1. C1 W1 (P-6m2, no. 187), one Ar atom captured by the C monovacancy: r2SCAN+rVV10 on rescaled r2SCAN geometries (remark: not checked against measurements; the small cell strains the interstitial, raising its energy) log10 of the vacancy concentration per host atom required to trap 50% of the Ar at 100 °C -107.5, log10 of the vacancy concentration per host atom required to trap 50% of the Ar at 400 °C -59.3, log10 of the vacancy concentration per host atom required to trap 50% of the Ar at 800 °C -36.9